First-principles data

crystal	space group	system	functional	remark	result
the reaction AlH3I* → AlH3* + I* on Al-terminated Al3Ti(110)	-	-	optB88-vdW//rev-vdW-DF2	the same calculation in rev-vdW-DF2 missed its lab check	forward barrier Ea,fwd, referenced to the adsorbed reactant 0.26 eV
loss of one H atom from adsorbed SiH2N(CH3)2 to the surface, forming SiHN(CH3)2* and H*, on Si-terminated Mo5Si3(110)	-	-	harmonic transition-state theory on rev-vdW-DF2	this method missed its lab check on barriers; the barrier may be too low, as DFT didn't follow the whole path	200 °C forward rate constant, log10(k/s⁻¹) 6.0; 300 °C forward rate constant, log10(k/s⁻¹) 7.3; 400 °C forward rate constant, log10(k/s⁻¹) 8.2; log10 of the backward rate constant in site⁻¹ s⁻¹ at 300 °C and unit coverages 5.4
CH3CHNHCH3 adsorbed on Ru(10-15)	-	-	rev-vdW-DF2	-	shortest C–Ru bond length between adsorbate and surface 2.12 Å; shortest N–Ru bond length between adsorbate and surface 2.15 Å; C–C bond distance in the adsorbate 1.52 Å; length of the C–N bond in the adsorbed state 1.48 Å
isolated slab with 5 metal-atom layers built from bulk ferroelectric Pca21 HfO2 in the (011) orientation	-	bare slab, polar direction along c	r2SCAN on r2SCAN+rVV10 geometries	not checked against measurements; includes the effect of the field from its faces' net charge	slab energy in excess of the bulk crystal divided by the total area of both surfaces 1.891 J m⁻²; energy with respect to the bulk monoclinic (P21/c) phase 938.2 meV per cation
gas-phase dissociative ionization e⁻ + Ir(hfac)(cod) → Ir(hfac)⁺ + cod + 2 e⁻	-	cod: 1,5-cyclooctadiene, hfac: hexafluoroacetylacetonato	ωB97M-V//ωB97X-D3(BJ)	not checked against measurements	thermochemical threshold Eth(0 K) 12.90 eV
step MoOCl4* + Zn* → MoOCl3* + ZnCl* on Mo(110) with a preadsorbed Zn coverage of 14.3 nm⁻²	-	1.12 nm² surface supercell	r2SCAN+rVV10//rev-vdW-DF2	the same calculation in rev-vdW-DF2 missed its lab check on clean surfaces' barriers; the barrier may be too low, as DFT didn't follow the whole path; DFT didn't follow the whole path	activation energy relative to the separately adsorbed reactants 0.26 eV
clean TiN(100) surface	-	reaction Ru(chd)(CO)3 → C9H7O3Ru* + H* (by C-H scission, on the surface's metal atoms; Ru(chd)(CO)3 = tricarbonyl(1,3-cyclohexadiene)ruthenium) at a full inhibitor layer of acetylacetone (enol) (bound by Hacac → C5H7O2* + ½ H2; 3.4 per nm²), less one molecule per cell,, 1.78 nm² surface unit cell	r2SCAN+rVV10	not checked against measurements; from a constrained structure, not a true saddle	ΔE‡ relative to the separated reactants 1.49 eV; change in transition-state energy due to the inhibitor (inhibited − uninhibited, most favorable site on each) 1.83 eV
a-InGaZnO4 at a low density of 4.75 g/cm³	-	Zn atom (bonded to 4 O; 3.63 Å from the defect) at an O vacancy holding one H (charge -1; as H on metal; the missing O was bonded to 2 In, 1 Ga and 1 Zn; nearest metals Zn at 2.1 Å, Ga at 2.2 Å, In at 2.6 Å, Ga at 3.2 Å and In at 3.2 Å)	r²SCAN	not checked against measurements; a learned potential made the glass; it may ionize in a larger cell; metals trap two of the electrons, and in HSE06 such forms are almost never as stable as charge +1; includes a lasting rearrangement of the glass; without the cell's charged background, about 0.2 eV higher per unit of positive charge; with the core hole its sign may differ	initial-state zinc 1s core-electron binding energy minus its mean value in the film without defects -0.39 eV; defect-induced initial-state shift in the Zn 1s binding energy of the same atom -0.45 eV
pristine W(110)	-	H2O adsorbed on a full inhibitor layer of 2,2,6,6-tetramethyl-3,5-heptanedione (enol) (bound by Hthd → C11H19O2* + ½ H2; 1.3 per nm²), 1.48 nm² surface unit cell	transition-state theory on r2SCAN+rVV10	this method missed its lab check on layers' densities and losses	Arrhenius activation energy of molecular desorption at 250 °C 0.57 eV; log10(A_des / s⁻¹) for molecular desorption at 250 °C 15.7; log10 of the molecular desorption rate constant in s⁻¹ at 150 °C 8.9; log10 of the molecular desorption rate constant in s⁻¹ at 250 °C 10.2; log10 of the molecular desorption rate constant in s⁻¹ at 350 °C 11.0; log10 of the molecular desorption rate constant in s⁻¹ at 450 °C 11.6
gallium arsenide (GaAs)	F-43m	substitutional Cd on the Ga sublattice at an anti-phase boundary on (110), after in-plane rigid-body translation from the ideal configuration, in the -1 charge state	r2SCAN (VASP)	-	QTAIM charge of Cd in the site adjacent to the fault plane 0.3 e; d_min(Cd–Ga) at the site closest to the fault plane 2.476 Å; off-site shift Δr(Cd) at the site closest to the fault 0.02 Å; Bader charge on Cd in the bulk-like region far from the fault 0.5 e; shortest Cd–As bond length far from the fault 2.574 Å; Cd off-site displacement (far from the fault plane) 0.01 Å
monoclinic gallium oxide	-	(H_i–O_i) defect complex, charge -1, C1 but nearly Cs symmetry, local vibrational mode: the 4th highest of 5	r²SCAN	its lab check passed, but had no case like this	isotopic shift in harmonic frequency when the defect's ¹⁶O is replaced by ¹⁸O -7.1 1/cm
hafnium silicate (HfSiO4)	I41/amd	N_O, charge 0, spin 1/2, about Cs symmetry, nucleus: Hf with 7 O at 2.10 to 2.29 Å and 1 N at 2.16 Å, 2.16 Å from the atom with the most spin	r2SCAN on HSE06 geometries	-	Voronoi atomic spin population ρ -0.004 electrons
MgNi2Sn	Fm-3m	single-crystalline, specularity parameter p = 0, average over crystal orientations	PBEsol + a Boltzmann size-effect model	not checked against measurements; its bulk resistivity comes from a calculation that missed its lab check	square-wire resistivity at 295 K and 5 nm linewidth 25.4 micro-ohm cm; square-wire resistivity at 295 K and 10 nm linewidth 17.0 micro-ohm cm; square-wire resistivity at 295 K and 20 nm linewidth 12.6 micro-ohm cm; square-wire resistivity at 295 K and 50 nm linewidth 9.87 micro-ohm cm
the gas-phase abstraction Co(acac)2 + H → Co(CH3C(O)CHC(CH2)O)(acac) + H2	-	acac: acetylacetonate	ωB97M-V//ωB97X-D3(BJ)	this method missed its lab check on activation energies	activation enthalpy at 298 K (from separated reactants, quintet path) 29.2 kJ/mol
sinoite (disilicon dinitride oxide)	-	Cu_Si, most favourable atomic arrangement for each defect charge	DD-r2SCAN	not checked against measurements	(-/2-) charge transition level above the VBM 3.34 eV; pressure coefficient of the energy separation from the VBM up to the (-1/-2) level 36 meV/GPa; pressure coefficient of the (-1/-2) transition level relative to the conduction band, as depth below the CBM 27 meV/GPa
polar orthorhombic Hf0.5Zr0.5O2 with Sn substituting for 6.25% of the cations	-	relaxed lattice parameters and positions (zero stress), one Hf15Zr15Sn2O64 SQS, no configurational averaging	r2SCAN+rVV10	not checked against measurements	calculated band gap (counting any defect levels) 4.31 eV
(001)-oriented ferroelectric PbTiO3 film (P4mm) sandwiched between short-circuited TiN(001) electrodes	-	17 cation planes thick, ending in TiO2, rock-salt TiN strained to fit the film, abrupt single-domain model, planes counted from the interface that the polarization points away from	r2SCAN+rVV10	not checked against measurements; the electrode is strained by up to 8.1%	layer-resolved density of states at EF for cation layer 13 0.62 per eV per cation; layer-resolved density of states at EF for cation layer 14 0.0063 per eV per cation; layer-resolved density of states at EF for cation layer 15 0.58 per eV per cation; layer-resolved density of states at EF for cation layer 16 0.0052 per eV per cation; layer-resolved density of states at EF for cation layer 17 0.041 per eV per cation
bare Co(0001)	-	surface Co atom (bonded to H and 9 Co, and to C of the adsorbate; 0.1 Å above the adsorbate-free surface's top heavy atom) beside reacted RuCp2 (split into C10H9Ru (on Co) and H (on Co)), coverage 1.19 per nm²	r2SCAN ΔSCF on r2SCAN+rVV10 geometries	its lab check passed, but had no case like this; its calibration, in a metal, may not carry over; other products may be lower; about the mean of a spin-split line	binding energy of the Co 2p3/2 photoemission line (zero at the Fermi level, calibrated using one measured line) 778.30 eV
the aqueous cleavage of the Si-N bond of Si(OH)3-NHSiH3 (a cluster model of silicon nitride) by water (helped by H2SO4)	-	3 further explicit waters, etchant at 1 mol/L, its parts already together, associative path	PBE0-D3(BJ)/SMD//B3LYP-D4	this method missed its lab check	ΔG(separated reactants → reactant complex) at 25 °C 12.1 kJ mol⁻¹; ΔG(INT) vs. separated reactants (adduct, 25 °C) 6.7 kJ mol⁻¹; Gibbs free energy ΔG at 25 °C of the second transition state, in which the Si–N bond breaks and H is transferred, referenced to infinitely separated reactants 27.2 kJ mol⁻¹; ΔG of the product complex vs. separated reactants (25 °C) -37.4 kJ mol⁻¹
rutile magnesium fluoride	P42/mnm	As_F	r²SCAN	this charge state isn't settled	Q_Bader(As), q = +4 2.06 e; Q_Bader(As), q = +3 1.42 e; Q_Bader(As), q = +2 0.69 e; Q_Bader(As), q = +1 -0.02 e; Q_Bader(As), q = 0 -0.70 e; Q_Bader(As), q = -1 -1.44 e
OH-terminated amorphous SiO2 (4.1 OH nm⁻²)	-	WCl5 adsorbed on a full inhibitor layer of (dimethylamino)trimethylsilane (bound by SiMe3(NMe2) + H* → SiC3H9* + C2H7N; 2.8 per nm²), less one molecule per cell,, 1.45 nm² surface unit cell	transition-state theory on HSE06-D3(BJ)//r2SCAN+rVV10	not checked against measurements; one patch of a glass that a learned potential made; the slab has a lower form; with estimated vibrations	Arrhenius activation energy of molecular desorption at 400 °C 0.91 eV; log10 of the molecular desorption rate constant in s⁻¹ at 250 °C 8.5; log10 of the molecular desorption rate constant in s⁻¹ at 400 °C 10.5; log10 of the molecular desorption rate constant in s⁻¹ at 550 °C 11.7
amorphous In-Ga oxide (In:Ga = 2:1)	-	O atom (bonded to 3 In; 2.89 Å from the defect) at interstitial H (charge -1; as H on metal; nearest metals In at 1.9 Å, In at 1.9 Å, In at 2.8 Å, In at 3.0 Å and In at 3.3 Å)	r²SCAN	such values missed their lab check; a learned potential made the glass; usually not the lowest form at this charge; includes a lasting rearrangement of the glass	electric quadrupole coupling constant C_Q of the O-17 nucleus 5.16 MHz; EFG asymmetry parameter η 0.32
reaction iPr-dad* → CH3CH(CH3)NCHCHNC(CH3)CH3* + H* on Al/Ni-terminated NiAl(110)	-	iPr-dad: 1,4-diisopropyl-1,4-diazabutadiene	rev-vdW-DF2	this method missed its lab check	forward barrier Ea,fwd, referenced to the adsorbed reactant 0.70 eV; transition-state level on the energy profile, with the gas-phase reactant as zero -1.45 eV
the reaction CHC(CF2)O* → CHC(CF)O* + F* on Cu(111)	-	-	rev-vdW-DF2	-	r(C···F) of the scissile bond in the transition structure 2.17 Å; magnitude of the imaginary vibrational wavenumber at the saddle point, slab kept rigid 174 1/cm; q_ads(TS), net Bader charge -1.22 e; change in forward activation energy on including zero-point energy -0.08 eV